Simulation summary

We ran r²SCAN+rVV10 on pseudomorphic Ti on bare MgO(100) and found that its in-plane misfit strain with respect to fcc (100) of the same atomic volume (positive in tension) is 2.4 %.
When pseudomorphic Al on Au(100) is calculated with r²SCAN+rVV10, the ε_∥ vs. own fcc (100) (+ tensile, − compressive) is 2.8 %.